GFN1-xTB (tight binding) predicts that ordered In0.5Ga0.5N (space group P3m1) (+1.5% uniaxial strain along [1-100]) (remark: without LO-TO splitting) has a highest optical phonon frequency at Γ of 463 cm^-1.
SevenNet-l3i5 (machine-learned potential) gives AsMg3P (space group Pmm2) a lowest q = 0 optical phonon frequency ν_opt (minus sign if imaginary) of 105.0 cm^-1.